Relaxed structures from a DFT study of these cases, among others:
- a bilayer of PtSSe (Se-Pt-S from the bottom) on HfS2 in AbC AcB stacking; sites lettered from the bottom, anions in capitals, strained to a common lattice
- a bilayer of PtSSe (Se-Pt-S from the bottom) on HfS2 in AbC BaC stacking; sites lettered from the bottom, anions in capitals, strained to a common lattice
- a bilayer of PtSSe (Se-Pt-S from the bottom) on HfS2 midway between AbC AcB and AbC BaC stacking; sites lettered from the bottom, anions in capitals, strained to a common lattice
- a bilayer of PtSSe (Se-Pt-S from the bottom) on HfS2 in AbC CbA stacking; sites lettered from the bottom, anions in capitals, strained to a common lattice
- a bilayer of PtSSe (Se-Pt-S from the bottom) on HfS2 sliding from AbC AcB to AbC BaC stacking; sites lettered from the bottom, anions in capitals, strained to a common lattice
- a bilayer of PtSSe (Se-Pt-S from the bottom) on HfS2 with its upper layer shifted 1/6 of the cell's long diagonal from AbC CbA stacking; sites lettered from the bottom, anions in capitals, strained to a common lattice
- a bilayer of PtSSe (Se-Pt-S from the bottom) on HfS2 with its upper layer shifted 5/12 of the cell's long diagonal from AbC CbA stacking; sites lettered from the bottom, anions in capitals, strained to a common lattice
- a bilayer of PtSSe (Se-Pt-S from the bottom) on HfS2 with its upper layer shifted 7/12 of the cell's long diagonal from AbC CbA stacking; sites lettered from the bottom, anions in capitals, strained to a common lattice

They can include metastable forms, forms that only their symmetry keeps from distorting, and reference structures, such as a clean host or a free molecule. Many lattices were held, and may come from another functional.

A free-standing sheet (1 Pt, 1 S and 1 Se atoms), relaxed in r2SCAN+rVV10:
3
Lattice="3.1015 -1.8033 0 3.1015 1.8033 0 0 0 17" pbc="T T F"
S 6.198 0 7.204
Pt 2.067 0 8.436
Se 4.14 0 9.796

A free-standing sheet (1 Hf and 2 S atoms), relaxed in r2SCAN+rVV10:
3
Lattice="3.1321 -1.8083 0 3.1321 1.8083 0 0 0 17" pbc="T T F"
S 0 0 7.057
Hf 2.088 0 8.5
S 4.176 0 9.943

A free-standing sheet (1 Pt, 1 S and 1 Se atoms), relaxed in r2SCAN+rVV10:
3
Lattice="3.1321 -1.8083 0 3.1321 1.8083 0 0 0 17" pbc="T T F"
S 0 0 7.217
Pt 2.088 0 8.437
Se 4.176 0 9.783

A free-standing sheet (1 Hf, 1 Pt, 3 S and 1 Se atoms), relaxed in r2SCAN+rVV10:
6
Lattice="3.1321 -1.8083 0 3.1321 1.8083 0 0 0 23" pbc="T T F"
S 0 0 6.923
Hf 2.088 0 8.366
S 4.176 0 9.809
Se 4.176 0 13.51
Pt 2.088 0 14.857
S 0 0 16.077

A free-standing sheet (1 Hf, 1 Pt, 3 S and 1 Se atoms), relaxed in r2SCAN+rVV10 with the layers' lateral shift held:
6
Lattice="3.1321 -1.8083 0 3.1321 1.8083 0 0 0 23" pbc="T T F"
S 0.001 0 7.049
Hf 2.09 0 8.492
S 4.173 0 9.936
Se 5.222 0 13.384
Pt 3.131 0 14.73
S 1.043 0 15.951

A free-standing sheet (1 Hf, 1 Pt, 3 S and 1 Se atoms), relaxed in r2SCAN+rVV10:
6
Lattice="3.1321 -1.8083 0 3.1321 1.8083 0 0 0 23" pbc="T T F"
S 0 0 7.216
Hf 2.088 0 8.659
S 4.176 0 10.104
Se 0 0 13.218
Pt 4.176 0 14.562
S 2.088 0 15.784

A free-standing sheet (1 Hf, 1 Pt, 3 S and 1 Se atoms), relaxed in r2SCAN+rVV10 with the layers' lateral shift held:
6
Lattice="3.1321 -1.8083 0 3.1321 1.8083 0 0 0 23" pbc="T T F"
S 6.263 0 7.186
Hf 2.087 0 8.629
S 4.178 0 10.074
Se 0.521 0 13.248
Pt 4.698 0 14.592
S 2.611 0 15.814

A free-standing sheet (1 Hf, 1 Pt, 3 S and 1 Se atoms), relaxed in r2SCAN+rVV10 with the layers' lateral shift held:
6
Lattice="3.1321 -1.8083 0 3.1321 1.8083 0 0 0 23" pbc="T T F"
S 0 0 7.152
Hf 2.088 0 8.595
S 4.177 0 10.039
Se 1.044 0 13.281
Pt 5.219 0 14.626
S 3.133 0 15.848

A free-standing sheet (1 Hf, 1 Pt, 3 S and 1 Se atoms), relaxed in r2SCAN+rVV10 with the layers' lateral shift held:
6
Lattice="3.1321 -1.8083 0 3.1321 1.8083 0 0 0 23" pbc="T T F"
S 0 0 7.159
Hf 2.089 0 8.601
S 4.175 0 10.046
Se 1.567 0 13.275
Pt 5.741 0 14.619
S 3.654 0 15.841

A free-standing sheet (1 Hf, 1 Pt, 3 S and 1 Se atoms), relaxed in r2SCAN+rVV10:
6
Lattice="3.1321 -1.8083 0 3.1321 1.8083 0 0 0 23" pbc="T T F"
S 0 0 7.18
Hf 2.088 0 8.622
S 4.176 0 10.067
Se 2.088 0 13.254
Pt 0 0 14.598
S 4.176 0 15.82

A free-standing sheet (1 Hf, 1 Pt, 3 S and 1 Se atoms), relaxed in r2SCAN+rVV10 with the layers' lateral shift held:
6
Lattice="3.1321 -1.8083 0 3.1321 1.8083 0 0 0 23" pbc="T T F"
S 6.263 0 7.039
Hf 2.086 0 8.482
S 4.178 0 9.925
Se 3.13 0 13.394
Pt 1.045 0 14.74
S 5.221 0 15.961

A free-standing sheet (1 Pt, 1 S and 1 Se atoms), relaxed in rev-vdW-DF2:
3
Lattice="3.1371 -1.8112 0 3.1371 1.8112 0 0 0 17" pbc="T T F"
S 0 0 7.205
Pt 2.091 0 8.433
Se 4.183 0 9.796

A free-standing sheet (1 Hf, 1 Pt, 3 S and 1 Se atoms), relaxed in rev-vdW-DF2:
6
Lattice="3.1371 -1.8112 0 3.1371 1.8112 0 0 0 23" pbc="T T F"
S 0 0 6.953
Hf 2.091 0 8.405
S 4.183 0 9.858
Se 4.183 0 13.454
Pt 2.091 0 14.818
S 0 0 16.047

A free-standing sheet (1 Hf, 1 Pt, 3 S and 1 Se atoms), relaxed in rev-vdW-DF2 with the layers' lateral shift held:
6
Lattice="3.1371 -1.8112 0 3.1371 1.8112 0 0 0 23" pbc="T T F"
S 0.001 0 7.07
Hf 2.094 0 8.522
S 4.18 0 9.975
Se 5.231 0 13.338
Pt 3.136 0 14.701
S 1.045 0 15.93

A free-standing sheet (1 Hf, 1 Pt, 3 S and 1 Se atoms), relaxed in rev-vdW-DF2:
6
Lattice="3.1371 -1.8112 0 3.1371 1.8112 0 0 0 23" pbc="T T F"
S 0 0 7.233
Hf 2.091 0 8.684
S 4.183 0 10.141
Se 0 0 13.175
Pt 4.183 0 14.537
S 2.091 0 15.766

A free-standing sheet (1 Hf, 1 Pt, 3 S and 1 Se atoms), relaxed in rev-vdW-DF2 with the layers' lateral shift held:
6
Lattice="3.1371 -1.8112 0 3.1371 1.8112 0 0 0 23" pbc="T T F"
S 6.274 0 7.205
Hf 2.091 0 8.656
S 4.184 0 10.112
Se 0.522 0 13.203
Pt 4.706 0 14.565
S 2.615 0 15.795

A free-standing sheet (1 Hf, 1 Pt, 3 S and 1 Se atoms), relaxed in rev-vdW-DF2 with the layers' lateral shift held:
6
Lattice="3.1371 -1.8112 0 3.1371 1.8112 0 0 0 23" pbc="T T F"
S 0 0 7.17
Hf 2.091 0 8.621
S 4.183 0 10.076
Se 1.046 0 13.238
Pt 5.228 0 14.6
S 3.138 0 15.83

A free-standing sheet (1 Hf, 1 Pt, 3 S and 1 Se atoms), relaxed in rev-vdW-DF2 with the layers' lateral shift held:
6
Lattice="3.1371 -1.8112 0 3.1371 1.8112 0 0 0 23" pbc="T T F"
S 0 0 7.18
Hf 2.092 0 8.631
S 4.182 0 10.086
Se 1.569 0 13.229
Pt 5.75 0 14.589
S 3.66 0 15.82

A free-standing sheet (1 Hf, 1 Pt, 3 S and 1 Se atoms), relaxed in rev-vdW-DF2:
6
Lattice="3.1371 -1.8112 0 3.1371 1.8112 0 0 0 23" pbc="T T F"
S 0 0 7.201
Hf 2.091 0 8.651
S 4.183 0 10.107
Se 2.091 0 13.209
Pt 0 0 14.569
S 4.183 0 15.799

A free-standing sheet (1 Hf, 1 Pt, 3 S and 1 Se atoms), relaxed in rev-vdW-DF2 with the layers' lateral shift held:
6
Lattice="3.1371 -1.8112 0 3.1371 1.8112 0 0 0 23" pbc="T T F"
S 6.274 0 7.06
Hf 2.09 0 8.512
S 4.185 0 9.965
Se 3.135 0 13.348
Pt 1.047 0 14.711
S 5.229 0 15.94

A free-standing sheet (1 Pt, 1 S and 1 Se atoms), relaxed in optB86b-vdW:
3
Lattice="3.1339 -1.8093 0 3.1339 1.8093 0 0 0 17" pbc="T T F"
S 0 0 7.203
Pt 2.089 0 8.433
Se 4.178 0 9.797

A free-standing sheet (1 Hf, 1 Pt, 3 S and 1 Se atoms), relaxed in optB86b-vdW:
6
Lattice="3.1339 -1.8093 0 3.1339 1.8093 0 0 0 23" pbc="T T F"
S 0 0 6.95
Hf 2.089 0 8.404
S 4.178 0 9.858
Se 4.178 0 13.454
Pt 2.089 0 14.82
S 0 0 16.05

A free-standing sheet (1 Hf, 1 Pt, 3 S and 1 Se atoms), relaxed in optB86b-vdW with the layers' lateral shift held:
6
Lattice="3.1339 -1.8093 0 3.1339 1.8093 0 0 0 23" pbc="T T F"
S 0.001 0 7.066
Hf 2.091 0 8.52
S 4.176 0 9.975
Se 5.225 0 13.339
Pt 3.133 0 14.703
S 1.044 0 15.934

A free-standing sheet (1 Hf, 1 Pt, 3 S and 1 Se atoms), relaxed in optB86b-vdW:
6
Lattice="3.1339 -1.8093 0 3.1339 1.8093 0 0 0 23" pbc="T T F"
S 0 0 7.228
Hf 2.089 0 8.681
S 4.178 0 10.139
Se 0 0 13.177
Pt 4.178 0 14.541
S 2.089 0 15.771

A free-standing sheet (1 Hf, 1 Pt, 3 S and 1 Se atoms), relaxed in optB86b-vdW with the layers' lateral shift held:
6
Lattice="3.1339 -1.8093 0 3.1339 1.8093 0 0 0 23" pbc="T T F"
S 6.267 0 7.2
Hf 2.089 0 8.652
S 4.18 0 10.11
Se 0.521 0 13.205
Pt 4.701 0 14.569
S 2.612 0 15.8

A free-standing sheet (1 Hf, 1 Pt, 3 S and 1 Se atoms), relaxed in optB86b-vdW with the layers' lateral shift held:
6
Lattice="3.1339 -1.8093 0 3.1339 1.8093 0 0 0 23" pbc="T T F"
S 0 0 7.166
Hf 2.089 0 8.618
S 4.179 0 10.075
Se 1.045 0 13.24
Pt 5.223 0 14.603
S 3.134 0 15.834

A free-standing sheet (1 Hf, 1 Pt, 3 S and 1 Se atoms), relaxed in optB86b-vdW with the layers' lateral shift held:
6
Lattice="3.1339 -1.8093 0 3.1339 1.8093 0 0 0 23" pbc="T T F"
S 0 0 7.175
Hf 2.09 0 8.627
S 4.178 0 10.084
Se 1.568 0 13.231
Pt 5.744 0 14.593
S 3.656 0 15.825

A free-standing sheet (1 Hf, 1 Pt, 3 S and 1 Se atoms), relaxed in optB86b-vdW:
6
Lattice="3.1339 -1.8093 0 3.1339 1.8093 0 0 0 23" pbc="T T F"
S 0 0 7.196
Hf 2.089 0 8.647
S 4.178 0 10.105
Se 2.089 0 13.211
Pt 0 0 14.573
S 4.178 0 15.805

A free-standing sheet (1 Hf, 1 Pt, 3 S and 1 Se atoms), relaxed in optB86b-vdW with the layers' lateral shift held:
6
Lattice="3.1339 -1.8093 0 3.1339 1.8093 0 0 0 23" pbc="T T F"
S 6.267 0 7.057
Hf 2.088 0 8.51
S 4.181 0 9.965
Se 3.132 0 13.349
Pt 1.046 0 14.713
S 5.224 0 15.943

A free-standing sheet (1 Pt, 1 S and 1 Se atoms), relaxed in LDA:
3
Lattice="3.1007 -1.7902 0 3.1007 1.7902 0 0 0 17" pbc="T T F"
S 0 0 7.233
Pt 2.067 0 8.431
Se 4.134 0 9.768

A free-standing sheet (1 Hf, 1 Pt, 3 S and 1 Se atoms), relaxed in LDA:
6
Lattice="3.1007 -1.7902 0 3.1007 1.7902 0 0 0 23" pbc="T T F"
S 0 0 7.044
Hf 2.067 0 8.479
S 4.134 0 9.916
Se 4.134 0 13.419
Pt 2.067 0 14.758
S 0 0 15.956

A free-standing sheet (1 Hf, 1 Pt, 3 S and 1 Se atoms), relaxed in LDA with the layers' lateral shift held:
6
Lattice="3.1007 -1.7902 0 3.1007 1.7902 0 0 0 23" pbc="T T F"
S 0 0 7.168
Hf 2.068 0 8.604
S 4.133 0 10.043
Se 5.169 0 13.294
Pt 3.1 0 14.632
S 1.033 0 15.831

A free-standing sheet (1 Hf, 1 Pt, 3 S and 1 Se atoms), relaxed in LDA:
6
Lattice="3.1007 -1.7902 0 3.1007 1.7902 0 0 0 23" pbc="T T F"
S 0 0 7.346
Hf 2.067 0 8.78
S 4.134 0 10.224
Se 0 0 13.116
Pt 4.134 0 14.454
S 2.067 0 15.653

A free-standing sheet (1 Hf, 1 Pt, 3 S and 1 Se atoms), relaxed in LDA with the layers' lateral shift held:
6
Lattice="3.1007 -1.7902 0 3.1007 1.7902 0 0 0 23" pbc="T T F"
S 0 0 7.314
Hf 2.066 0 8.748
S 4.135 0 10.191
Se 0.516 0 13.148
Pt 4.651 0 14.486
S 2.585 0 15.686

A free-standing sheet (1 Hf, 1 Pt, 3 S and 1 Se atoms), relaxed in LDA with the layers' lateral shift held:
6
Lattice="3.1007 -1.7902 0 3.1007 1.7902 0 0 0 23" pbc="T T F"
S 0 0 7.278
Hf 2.067 0 8.712
S 4.135 0 10.154
Se 1.033 0 13.184
Pt 5.167 0 14.522
S 3.102 0 15.722

A free-standing sheet (1 Hf, 1 Pt, 3 S and 1 Se atoms), relaxed in LDA with the layers' lateral shift held:
6
Lattice="3.1007 -1.7902 0 3.1007 1.7902 0 0 0 23" pbc="T T F"
S 0 0 7.284
Hf 2.068 0 8.717
S 4.134 0 10.159
Se 1.551 0 13.18
Pt 5.684 0 14.516
S 3.618 0 15.717

A free-standing sheet (1 Hf, 1 Pt, 3 S and 1 Se atoms), relaxed in LDA:
6
Lattice="3.1007 -1.7902 0 3.1007 1.7902 0 0 0 23" pbc="T T F"
S 0 0 7.306
Hf 2.067 0 8.738
S 4.134 0 10.181
Se 2.067 0 13.158
Pt 0 0 14.494
S 4.134 0 15.695

A free-standing sheet (1 Hf, 1 Pt, 3 S and 1 Se atoms), relaxed in LDA with the layers' lateral shift held:
6
Lattice="3.1007 -1.7902 0 3.1007 1.7902 0 0 0 23" pbc="T T F"
S 0 0 7.152
Hf 2.067 0 8.587
S 4.135 0 10.026
Se 3.1 0 13.311
Pt 1.035 0 14.649
S 5.167 0 15.848

A free-standing sheet (1 Hf, 1 Pt, 3 S and 1 Se atoms), relaxed in r2SCAN+rVV10 with the layers' lateral shift held:
6
Lattice="3.1321 -1.8083 0 3.1321 1.8083 0 0 0 23" pbc="T T F"
S 3.132 1.807 7.107
Hf 2.088 -0.002 8.549
S 4.177 0.003 9.993
Se 1.044 0.45 13.327
Pt 5.22 0.453 14.672
S 3.132 0.453 15.893
